First-principles data

Crystal, Space group, Case, Theory, Remark, E_f [eV atom⁻¹]
AgMnOF3, P21, -, PBE+U, -, -1.9
CoCu, P-6m2, -, DFT-PBEsol, -, 0.2
Cd3Zn3S5Se, Pmm2, -, SevenNet-0 (machine-learned potential), -, -0.5
CdMn2Te3, P-3m1, -, DFT-PBE, -, -0.2
Cu2AuCl3, P-3m1, -, DFT-PBE, doubtful: it includes the strain energy of another functional's geometry, -0.1
InGa3Te2Se2, P3m1, -, PBE+D3(BJ), -, -0.4
ZrTi3CrN5, I4mm, -, MACE-MPA-0 (machine-learned potential), -, -1.5
cubic perovskite TlGeI3, -, -, DFT-PBEsol, -, -0.5
Zr2CB, P4/mmm, -, DFT-PBEsol, -, -0.6
SnTi3O8, P3m1, -, RPBE, doubtful: it includes the strain energy of another functional's geometry, -2.5
lanthanum copper oxysulfide, P4/nmm, -, DFT-PBEsol, -, -2.1
PbLa3As3S, P-6m2, -, MACE-MPA-0 (machine-learned potential), -, -1.1
Ba4BiSb, Cmcm, -, DFT-PBEsol, -, -0.8
In4Se3S, P3m1, -, PBE+D4, doubtful: it includes the strain energy of another functional's geometry, -0.5
IrPtS2Te2, Cm, -, DFT (LDA), -, -0.3
ScGeSbTe4, I-4m2, -, DFT (LDA), -, -0.4
Pb5S4Se, C2/m, -, SevenNet-l3i5 (machine-learned potential), -, -0.5
Hf2PtS2Se4, P3m1, -, rev-vdW-DF2, -, -1.1
Au2Ge, Fd-3m, -, rev-vdW-DF2, doubtful: it includes the strain energy of another functional's geometry, 0.2
BeCd2PbSe4, Pmm2, -, DFT-PBEsol, -, -0.5
SrZn2N2, P2/m, -, PET-OMat-S (machine-learned potential), -, -0.1
Ag2ClI, R-3m, -, DFT (LDA), -, -0.4
ScAs2S4I, P4/mmm, -, r²SCAN+rVV10, doubtful: it includes the strain energy of another functional's geometry, -0.6
ReRu, P3m1, -, RPBE, doubtful: it includes the strain energy of another functional's geometry, 0.0
TaVMoO8, P1, P1 order with 100% unlike pairs, r²SCAN+rVV10, -, -2.5
Ag2In3, P-3m1, -, PBE+D3(BJ), -, 0.0
Mg2SnBr6, -, sheet, PET-OMAD-S (machine-learned potential), -, -1.4
AlGaPSb, Pm, -, DFT-PBE, doubtful: it includes the strain energy of another functional's geometry, -0.3
ditin trioxide, Cmcm, -, rev-vdW-DF2, -, -1.6
tetranickel nitride, P-43m, -, DFT-PBE, -, 0.2
ScVPt2, Amm2, -, MACE-MPA-0 (machine-learned potential), -, -0.7
Ga4TeSe3, P3m1, -, PBE+rVV10L, doubtful: it includes the strain energy of another functional's geometry, -0.5